First-principles data

Compound & Case & Functional & Remark & Result \\
\hline
low-density a-InGaZnO4 model with ρ = 5.24 g·cm⁻³ & Zn atom (neighbours O at 1.90, 1.99 and 2.12 Å; nearest metal In at 2.96 Å; 2.27 Å from the defect) at an O vacancy (charge +1; the missing O was bonded to 1 In and 3 Zn; nearest metals In at 1.9 Å, Zn at 2.3 Å, Zn at 2.3 Å, Zn at 2.5 Å and Ga at 3.8 Å) & LAK on r²SCAN geometries & a learned potential made the glass; this form is never the stable one in HSE06 & s-orbital spin population in the atom's PAW sphere 0.019 electrons; p spin population ρ_p inside the atom's PAW sphere 0.014 electrons; d component of the site-projected spin magnetisation (PAW sphere) 0.013 electrons \\
amorphous oxide with a metal composition of In:Ga:Zn = 1:2:1 & H atom (neighbours Ga at 1.58 Å (which has 3 O); nearest O at 2.45 and 2.64 Å) at an O vacancy holding one H (charge 0; as H on metal; the missing O was bonded to 2 Ga and 1 Zn; nearest metals Ga at 1.6 Å, Zn at 2.1 Å, Ga at 2.3 Å, Ga at 3.1 Å and Zn at 3.1 Å) & LAK on r²SCAN geometries & a learned potential made the glass; this form is never the stable one in HSE06 & s-orbital spin population in the atom's PAW sphere 0.009 electrons \\
amorphous In-Zn-O with In:Zn = 1:2 & In atom (neighbours O at 2.08, 2.13, 2.14 and 2.19 Å; nearest metal Zn at 3.09 Å; 1.88 Å from the defect) at an O vacancy (charge +1; the missing O was bonded to 4 In; nearest metals In at 1.9 Å, In at 2.1 Å, In at 2.5 Å, Zn at 2.9 Å and In at 2.9 Å) & LAK on r²SCAN geometries & a learned potential made the glass; it may ionize in a larger cell; this form is never the stable one in HSE06 & s-orbital spin population in the atom's PAW sphere 0.030 electrons; p spin population ρ_p inside the atom's PAW sphere 0.021 electrons; d component of the site-projected spin magnetisation (PAW sphere) 0.010 electrons \\
amorphous In-Ga-Zn oxide (In:Ga:Zn = 1:1:2) & O atom (neighbours Ga at 1.82 Å (which has 3 O), Zn at 1.99 Å (4 O), Zn at 2.12 Å (4 O), In at 2.28 Å (6 O); 3.05 Å from the defect) at an O vacancy (charge +1; the missing O was bonded to 1 In and 2 Ga; nearest metals Ga at 1.8 Å, In at 2.3 Å, Ga at 3.0 Å, Zn at 3.1 Å and Ga at 3.4 Å) & LAK on r²SCAN geometries & a learned potential made the glass; it may ionize in a larger cell; this form is never the stable one in HSE06 & s-orbital spin population in the atom's PAW sphere 0.005 electrons; p spin population ρ_p inside the atom's PAW sphere 0.037 electrons \\